Simulation summary

[PBEsol ΔSCF on r2SCAN+rVV10 geometries] bare Ge(100), with buckled dimers (p(2×2)), surface Ge atom (bonded to 3 Ge, and to Si of the adsorbate; 0.4 Å below the adsorbate-free surface's top heavy atom; one of 2 alike) beside reacted Si2H6 (split into 2 × SiH3 (on Ge)), coverage 0.78 per nm² (remark: its lab check passed, but had no case like this; a 3p hole stands in for the 3d one; other products may be lower): Ge 3d5/2 core-electron binding energy (CEBE) from the adsorbate-free substrate's vacuum level on a scale anchored to one measured line = 33.71 eV, ΔBE(Ge 3d5/2) vs. the substrate peak = -0.11 eV